Formula, Case, Functional, Remark, Quadrupole coupling eQVzz/h of ⁸⁷Sr [MHz], Net spin on the atom (in its Voronoi cell) [electrons]
antiferrodistortive TiSrO3, "F–Mg defect pair (F_O–Mg_Ti), charge 0, spin 1/2, on the O site with 4 Sr and 2 Ti at a mean 2.49 Å, about C1 symmetry, nucleus: Sr with 11 O at 2.61 to 2.92 Å and 1 F at 2.97 Å, 2.72 Å from the atom with the most spin", DD-PBE0 on HSE06 geometries, this charge is never the stable one; some of the distortion may be the host's own, -11.6, -0.002